First-principles data

crystal, system, method, remark, result
amorphous SiO2 with 4.1 OH per nm², "band of the symmetric Si-Cl stretch of Cl bonded to Si (one mode per cell) at the reacting site before the step O-H* + O-SiCl3* → (O)2SiCl2* + HCl (earlier: SiCl4 binds at O-H and loses Cl as HCl), 1.5 nm² cell", GGA-PBEsol, "not checked against measurements; one small patch, and a learned potential made the glass; less sure, as it couples to atoms that were held; rough, from few k-points", "infrared intensity per cell, sum of the two in-plane polarizations 52 km/mol"
"MgZnO2(Pmc21):Ce_Zn 12.5%, 2.6×10²¹ cm⁻³", "ordered alloy, periodic array of neutral dopants, at the undoped r2SCAN lattice, no spin-orbit coupling", HSE06 on r2SCAN geometries, not checked against measurements, theoretical mean energy of the majority-spin Ce f level in the gap (above the valence band edge) 2.63 eV; theoretical bottom of the majority-spin Ce f level in the gap (above the valence band edge) 2.62 eV; theoretical top of the majority-spin Ce f level in the gap (above the valence band edge) 2.63 eV; filling of the majority-spin Ce f level in the gap 100 %; share on Ce of the majority-spin Ce f level in the gap 99 %